{"formula": "Co3Pd2", "sg": "C2/m", "xc": "MEAM (force field)", "remark": "without LO-TO splitting", "highest zone-center phonon frequency [cm⁻¹]": 309}
{"formula": "MgSc₂V₂Cd", "sg": "Cmmm, orthorhombic", "xc": "PET-OMat-S (machine-learned potential)", "remark": "without LO-TO splitting", "highest zone-center phonon frequency [cm⁻¹]": 263}
{"formula": "HfGeO4", "sg": "Cmmm", "xc": "MACE-MPA-0+D3(BJ) (machine-learned potential)", "remark": "without LO-TO splitting", "highest zone-center phonon frequency [cm⁻¹]": 781}
{"formula": "Zr3CN", "sg": "R-3", "xc": "PET-OMat-S (machine-learned potential)", "remark": "without LO-TO splitting", "highest zone-center phonon frequency [cm⁻¹]": 544}
{"formula": "WReCo₂P₂", "sg": "Pmn2₁, orthorhombic", "xc": "SevenNet-l3i5 (machine-learned potential)", "remark": "without LO-TO splitting", "highest zone-center phonon frequency [cm⁻¹]": 419}
{"formula": "BiSbSe3", "sg": "R3m", "xc": "PBEsol+D3(BJ)", "remark": "without LO-TO splitting", "highest zone-center phonon frequency [cm⁻¹]": 205}
{"formula": "FeCoNi", "sg": "I4mm, tetragonal", "xc": "MEAM (force field)", "remark": "without LO-TO splitting", "highest zone-center phonon frequency [cm⁻¹]": 279}
{"formula": "TiNbCN", "sg": "P4/mmm, tetragonal", "xc": "PET-MAD-S 1.6 (machine-learned potential)", "remark": "without LO-TO splitting", "highest zone-center phonon frequency [cm⁻¹]": 541}
{"formula": "MnFe₃", "sg": "Cmmm, orthorhombic", "xc": "SevenNet-l3i5 (machine-learned potential)", "remark": "without LO-TO splitting", "highest zone-center phonon frequency [cm⁻¹]": 255}
{"formula": "CrTaO4", "sg": "Cmmm", "xc": "PET-OMat-S (machine-learned potential)", "remark": "without LO-TO splitting", "highest zone-center phonon frequency [cm⁻¹]": 792}
{"formula": "Fe₂SSe", "sg": "P2₁/m, monoclinic", "xc": "rVV10", "remark": "doubtful; without LO-TO splitting", "highest zone-center phonon frequency [cm⁻¹]": 383}
{"formula": "Mg₂SnSiN₄", "sg": "I4̄, tetragonal", "xc": "PET-OMAD-S (machine-learned potential)", "remark": "without LO-TO splitting", "highest zone-center phonon frequency [cm⁻¹]": 757}
{"formula": "In₅P₃As₂", "sg": "I4̄m2, tetragonal", "xc": "SevenNet-0 (machine-learned potential)", "remark": "without LO-TO splitting", "highest zone-center phonon frequency [cm⁻¹]": 301}
{"formula": "WSiC₂", "sg": "P3m1, trigonal", "xc": "PET-OMat-S (machine-learned potential)", "remark": "without LO-TO splitting", "highest zone-center phonon frequency [cm⁻¹]": 809}
{"formula": "In₂Al₃PAs₄", "sg": "Imm2, orthorhombic", "xc": "PET-OMAD-S+D3(BJ) (machine-learned potential)", "remark": "without LO-TO splitting", "highest zone-center phonon frequency [cm⁻¹]": 410}
{"formula": "FeCoAs₂", "sg": "Pmn2₁, orthorhombic", "xc": "DFT-PBEsol", "remark": "without LO-TO splitting", "highest zone-center phonon frequency [cm⁻¹]": 337}
{"formula": "W₆Mo", "sg": "C2/m, monoclinic", "xc": "PET-OMat-S (machine-learned potential)", "remark": "without LO-TO splitting", "highest zone-center phonon frequency [cm⁻¹]": 231}
{"formula": "SnGeBi₄Te₈", "sg": "Cm, monoclinic", "xc": "SevenNet-l3i5+D3(BJ) (machine-learned potential)", "remark": "without LO-TO splitting", "highest zone-center phonon frequency [cm⁻¹]": 161}
{"formula": "Zr₄TiC₅", "sg": "C2/m, monoclinic", "xc": "PET-MAD-S 1.6 (machine-learned potential)", "remark": "without LO-TO splitting", "highest zone-center phonon frequency [cm⁻¹]": 655}
{"formula": "SnGeSeTe", "sg": "R3m, rhombohedral", "xc": "DFT-PBEsol", "remark": "without LO-TO splitting", "highest zone-center phonon frequency [cm⁻¹]": 165}
{"formula": "CuGaSSe", "sg": "P3m1, trigonal", "xc": "PET-OMat-S (machine-learned potential)", "remark": "without LO-TO splitting", "highest zone-center phonon frequency [cm⁻¹]": 273}
{"formula": "SnSi₂Ge₃", "sg": "I4̄m2, tetragonal", "xc": "DFT-PBEsol", "remark": "without LO-TO splitting", "highest zone-center phonon frequency [cm⁻¹]": 386}
{"formula": "AuCuSn₂", "sg": "P3̄m1, trigonal", "xc": "DFT-PBE", "remark": "without LO-TO splitting", "highest zone-center phonon frequency [cm⁻¹]": 191}
{"formula": "SnGePCl", "sg": "Pmn2₁, orthorhombic", "xc": "rev-vdW-DF2", "remark": "without LO-TO splitting", "highest zone-center phonon frequency [cm⁻¹]": 330}
{"formula": "TaW₂Mo₂", "sg": "I4/mmm, tetragonal", "xc": "DFT-PBE", "remark": "without LO-TO splitting", "highest zone-center phonon frequency [cm⁻¹]": 248}
{"formula": "NbWO₄", "sg": "Cmmm, orthorhombic", "xc": "PET-OMAD-S (machine-learned potential)", "remark": "without LO-TO splitting", "highest zone-center phonon frequency [cm⁻¹]": 703}
{"formula": "In5PAs3Sb", "sg": "R3m", "xc": "PET-MAD-S 1.6 (machine-learned potential)", "remark": "without LO-TO splitting", "highest zone-center phonon frequency [cm⁻¹]": 312}
{"formula": "Li₂CoTiO₄", "sg": "C2/m, monoclinic", "xc": "CHGNet 0.3.0 (machine-learned potential)", "remark": "without LO-TO splitting", "highest zone-center phonon frequency [cm⁻¹]": 518}
{"formula": "PdNiGeSi", "sg": "Pmn2₁, orthorhombic", "xc": "PET-OMat-S (machine-learned potential)", "remark": "without LO-TO splitting", "highest zone-center phonon frequency [cm⁻¹]": 327}
{"formula": "WMnAs", "sg": "P4/nmm, tetragonal", "xc": "DFT-PBE", "remark": "without LO-TO splitting", "highest zone-center phonon frequency [cm⁻¹]": 311}
{"formula": "FeCo₂Pt₃", "sg": "P4/mmm, tetragonal", "xc": "EAM (force field)", "remark": "without LO-TO splitting", "highest zone-center phonon frequency [cm⁻¹]": 242}
{"formula": "In₂PSb", "sg": "P3m1, trigonal", "xc": "DFT-PBE", "remark": "without LO-TO splitting", "highest zone-center phonon frequency [cm⁻¹]": 279}